Calculated properties

Q: What does LAK give for tetragonal Ba₂CrNbS₄O₂ [#139] (remark: not the ground state; doubtful: it includes the strain energy of another functional's geometry)?
A: The ΔE_mix vs. Fm3̄m Ba₂CrNbO₆ and Fm3̄m Ba₂CrNbS₆ is 38.30 meV per atom.